Formula	Case	Theory	Remark	Decadic logarithm of the reactive sticking coefficient at 300 °C in the absence of blocking by the layer
the reaction Ru(C6H6)(tmm)* → Ru(CH2C(CH)CH2)(C6H6)* + H* on Ru(0001) precovered with 12.6 O per nm²	1.59 nm² cell, tmm: trimethylenemethane	harmonic transition-state theory on rev-vdW-DF2	this method missed its lab check on clean surfaces' barriers; the barrier may be too low, as DFT didn't follow the whole path; any barrier to entering the layer is left out	-4.9
MoF6* → MoF5* + F* on Mo(110) precovered with 5.3 NH/nm²	1.12 nm² surface supercell	harmonic transition-state theory on RPBE//rev-vdW-DF2	the layer rearranges into a higher form than its reference, and a lower one may exist; any barrier to entering the layer is left out; DFT didn't follow the whole path; the saddle is mainly another motion than the bond's breaking; may be too fast, as any rise to the separated fragments isn't counted	0.0